DFT results

Hf₂ZrTiO₈ (I4̄) by HSE06 (remark: doubtful: it includes the strain energy of another functional's geometry) -> energy of mixing from HfZrO4 and HfTiO4 in the I41/a structure 2.772 meV/atom